Computed values

Formula & Symmetry & Functional & Conduction-band effective mass [m₀] \\
\hline
monoclinic In$_4$Se$_3$S$_3$ & Cm & optPBE-vdW & 0.13 \\